Computed values

CaMgCu2Ge2 (P-3m1); DFT-r2SCAN; electrons per atom (filled shells, Cu 3d) 9.7; band centre from the Fermi level (filled shells, Cu 3d) -3.49 eV; electrons per atom (filled shells, Ge 4s) 1.7; band centre from the Fermi level (filled shells, Ge 4s) -8.78 eV; electrons per atom (filled shells, Ge 4p) 3.9; band centre from the Fermi level (filled shells, Ge 4p) -2.83 eV
tetragonal CaY2CBi (P4/mmm, no. 123); DFT-r2SCAN; plasma frequency 3.38 eV; rms Fermi velocity 5.01 ×10⁵ m/s; resistivity times mean free path 22.0 ×10⁻¹⁶ Ω m²; lowest plasma frequency 3.25 eV; highest plasma frequency 3.62 eV; resistivity times mean free path along best axis 20.0 ×10⁻¹⁶ Ω m²
tetragonal CuZrGeAs (P4/nmm, no. 129); DFT-r2SCAN; width of hyperbolic range 0.00 eV; mean interband ε2 from 800 to 2500 nm 38
Ti4Ir2N (Fd-3m); DFT-r2SCAN; energy of formation -1.19 eV/atom
monoclinic Rh2K2GeO6 (C2/m, no. 12); r²SCAN shifted to the HSE06 gap; refractive index at long wavelengths 2.06; electronic permittivity 4.23; refractive index at 589 nm 2.12; birefringence at long wavelengths 0.246; birefringence at 589 nm 0.281; Abbe number 24
Ca2(SO3)2·H2O (Pbcn); DFT-r2SCAN; elastic constant (C11) 96.9 GPa; elastic constant (C12) 49.3 GPa; elastic constant (C13) 55.8 GPa; elastic constant (C22) 68.9 GPa; elastic constant (C23) 33.6 GPa; elastic constant (C33) 90.3 GPa
tetragonal NiCu2GeTe4 (I-42m, no. 121); r²SCAN+rVV10; field gradient Vzz (Cu) -0.95 ×10²¹ V/m²; field gradient's asymmetry (Cu) 0.00; quadrupole coupling size (Cu) 5.05 MHz; highest NQR line (Cu) 2.53 MHz; field gradient Vzz (Ni) -0.48 ×10²¹ V/m²; field gradient's asymmetry (Ni) 0.00
Ca2Rh3ZnAs4 (P-4m2); DFT-r2SCAN; plasma frequency 4.08 eV; rms Fermi velocity 4.68 ×10⁵ m/s; resistivity times mean free path 15.2 ×10⁻¹⁶ Ω m²; lowest plasma frequency 2.41 eV; highest plasma frequency 4.70 eV; resistivity times mean free path along best axis 11.7 ×10⁻¹⁶ Ω m²
triclinic C30H34N8O8 (P-1, no. 2); r²SCAN+rVV10; distance to the next valence band 0.01 eV
tetragonal IrNiSrSi2 (I-4m2, no. 119); DFT-r2SCAN; energy of formation -0.73 eV/atom
tetragonal PuPbKCl6 (P4_2nm, no. 102); DFT-HSE06; calculated band gap 3.52 eV
hexagonal InPt2Tb (P6_3/mmc, no. 194); DFT-r2SCAN; plasma frequency 4.83 eV; rms Fermi velocity 6.03 ×10⁵ m/s; resistivity times mean free path 14.0 ×10⁻¹⁶ Ω m²; lowest plasma frequency 4.35 eV; highest plasma frequency 5.05 eV; resistivity times mean free path along best axis 12.9 ×10⁻¹⁶ Ω m²